Computed values

When RuCo<sub>3</sub>Ge<sub>3</sub>Si (R3) is calculated with PET-OMat-S (machine-learned potential), the lowest zone-centre optic mode frequency (negative when imaginary) is 129.7 1/cm.
When TaAu3 (Pmmn) (on the lattice of ZrAu3) is calculated with SevenNet-0 (machine-learned potential), the bulk modulus B<sub>0</sub> is 118 GPa.
When Mg2SnTe4 (I-42m) is calculated with DFT-r2SCAN, the C13 is 20.54 GPa, the C33 is 32.45 GPa, the C44 is 17.82 GPa, the VRH Poisson's ratio is 0.291, the v<sub>L</sub> (polycrystal) is 2.859 km s⁻¹ and the speed of sound (shear waves, polycrystal) is 1.553 km s⁻¹.
When Na<sub>2</sub>LiCu<sub>3</sub>Ge<sub>6</sub> (R32) is calculated with DFT-HSE06 (remark: doubtful: it includes the strain energy of another functional's geometry), the enthalpy of formation is 0.18 eV atom⁻¹.
We ran DFT-PBEsol on Ti4CrMoPt2 (P4/mmm) and found that its bulk modulus B<sub>0</sub> is 200 GPa.
When Ca<sub>2</sub>Ni<sub>3</sub>PdGe<sub>2</sub>P<sub>2</sub> (C2) is calculated with DFT-PBEsol, the calculated electronic band gap is 0.00 eV.
We ran SevenNet-0 (machine-learned potential) on AgFe<sub>2</sub>SbTe<sub>4</sub> (Aem2) (ε<sub>biax</sub> = +1.2% in the (001) plane) and found that its E(ε) − E(0) is 0.299 meV/atom and its average in-plane stress (tensile positive) is 0.144 GPa.
When CdY (Pm-3m) is calculated with DFT-r2SCAN, the N(E) within ~0.2 eV of E<sub>F</sub> is 0.846 states/eV per atom, the avg. Fermi velocity v<sub>F</sub> is 4.265 10⁵ m/s, the G<sub>Hill</sub> is 32.23 GPa, the Young's modulus (Voigt–Reuss–Hill average) is 82.45 GPa, the C11 is 85.76 GPa and the C12 is 50.49 GPa.
When Ti<sub>5</sub>Cu<sub>6</sub>Al (Immm) (ε<sub>biax</sub> = +1.6% in the (010) plane) is calculated with DFT-HSE06, the N(E) within ~0.4 eV of E<sub>F</sub> is 0.456 states/eV per atom, the spin polarisation in the vicinity of the Fermi level is -3.83 % and the largest local spin magnetic moment μ<sub>spin</sub> is 1.114 μ_B.
When Ti<sub>4</sub>TaCu<sub>5</sub> (P4/mmm) is calculated with DFT-PBEsol, the enthalpy of formation is -0.02 eV atom⁻¹.
When In<sub>7</sub>P<sub>4</sub>As<sub>3</sub> (R3m) (R3m ordering, 14% unlike pairs) is calculated with r2SCAN+rVV10, the calculated electronic band gap is 0.43 eV.
When InBAs2 (P3m1) is calculated with SOGGA11, the enthalpy of formation is 0.27 eV atom⁻¹.
We ran DFT-HSE06 on La<sub>3</sub>Pd<sub>4</sub>Pb<sub>4</sub> (Immm) and found that its N(E) within ~0.4 eV of E<sub>F</sub> is 0.472 states/eV per atom.
We ran DFT-HSE06 on Hg<sub>2</sub>BiSbO<sub>6</sub> (R-3) and found that its E<sub>onset</sub> (α = 10 μm⁻¹) is 3.069 eV, its R at 589 nm is 18.02 %, its real part of the complex refractive index at 589 nm is 2.475, its extinction coefficient at 589 nm is 0.000, its real part of the complex refractive index at 193 nm is 2.052 and its extinction coefficient at 193 nm is 1.055.
We ran sX-LDA on BaLuCuCoO<sub>5</sub> (P4mm) (remark: doubtful: the run may have ended in a false, metastable or unconverged electronic or spin state) and found that its calculated electronic band gap is 0.00 eV.
When VNbO<sub>4</sub> (P-4m2) is calculated with PBEsol+DMFT, the largest persistent d-electron local moment in the paramagnet is 1.962 μ_B and the instantaneous d-shell moment (maximum over sites) is 2.166 μ_B.
We ran DFT-PBEsol on NaCa2Ga4 (Immm) (-0.75% biaxial strain in the (100) plane) and found that its N(E) within ~0.2 eV of E<sub>F</sub> is 0.431 states/eV per atom and its average in-plane stress (tensile positive) is -0.671 GPa.
When CaMg2Ru (Cmcm) is calculated with SevenNet-l3i5 (machine-learned potential), the G<sub>Hill</sub> is 20.38 GPa, the Young's modulus (Voigt–Reuss–Hill average) is 53.09 GPa, the VRH Poisson's ratio is 0.303, the v<sub>L</sub> (polycrystal) is 4.543 km s⁻¹, the speed of sound (shear waves, polycrystal) is 2.416 km s⁻¹ and the Debye temperature from elastic constants is 284.4 K.
When PbHg2SeTe2 (I4/mmm) is calculated with DFT-PBEsol, the lowest zone-centre optic mode frequency (negative when imaginary) is 23.91 1/cm.
When Hf6PtAl2 (P-62m) (-0.8% uniaxial strain along [1-100]) is calculated with MVS, the N(E) within ~0.2 eV of E<sub>F</sub> is 0.604 states/eV per atom.
We ran DFT-HSE06 on OsRuRh<sub>8</sub> (P2/m) and found that its atomic volume is 13.5 Å^3/atom.
We ran r2SCAN+D3(BJ) on C<sub>2</sub>N<sub>2</sub>S (Pbca) (under biaxial strain of +3% in the (100) plane, other dimensions fixed) and found that its orientationally averaged effective hole mass (harmonic average) is 5.075 m_e, its E(ε) − E(0) is 2.192 meV/atom and its average in-plane stress (tensile positive) is 0.623 GPa.
We ran DFT (LDA) on C<sub>5</sub>FeS<sub>5</sub> (C2/c) (at 4 GPa) and found that its orientationally averaged effective hole mass (harmonic average) is 1.175 m_e.
When Mg<sub>2</sub>CoAl (P6<sub>3</sub>/mmc) is calculated with TPSS, the atomic volume is 16.6 Å^3/atom.
When SnGeBi4Te8 (Cm) is calculated with HSE06@PBE (remark: doubtful: the k-points may have missed a band edge, or a crossing of bands), the calculated electronic band gap is 0.28 eV.
We ran DFT-PBEsol on BaSbH (P1) (+1.5% biaxial strain in the (010) plane) and found that its average in-plane stress (tensile positive) is 0.670 GPa.
When CaPt<sub>2</sub>Au<sub>4</sub> (I4/mmm) (uniaxial [110] strain of +1.2%) is calculated with HISS, the calculated electronic band gap is 0.00 eV.
We ran DFT-HSE06 on Y<sub>2</sub>Pt<sub>6</sub>B (Fm-3m) and found that its atomic volume is 16.2 Å^3/atom.
We ran DFT (LDA) on C<sub>24</sub>H<sub>12</sub>Cl<sub>4</sub>N<sub>4</sub>O<sub>2</sub>S<sub>8</sub> (P-1) (at 1.5 GPa) and found that its N(E) within ~0.4 eV of E<sub>F</sub> is 0.072 states/eV per atom.
We ran DFT-r2SCAN on Ta<sub>4</sub>Co<sub>3</sub> (P6/mmm) and found that its atomic volume is 14.4 Å^3/atom.
When Ta<sub>4</sub>AlW<sub>5</sub> (P4/mmm) (ε<sub>biax</sub> = +1.2% in the (100) plane) is calculated with MS1, the N(E) within ~0.2 eV of E<sub>F</sub> is 0.740 states/eV per atom.
When LuCo (Pm-3m) is calculated with PET-OMat-S (machine-learned potential), the Debye temperature from elastic constants is 271.4 K.